When interstitial H near the interface of GeO2 on Ge(001) (4.2 Å into the Ge from interface 1, bonded to 2 Ge at charge +1, bonded to 1 Ge at charge -1) is calculated with DFT-r2SCAN (remark: one site in one model; a metastable level in HSE06; the same calculation in HSE06 missed its lab check), the (+1/0) charge transition level above the Ge VBM is 0.15 eV.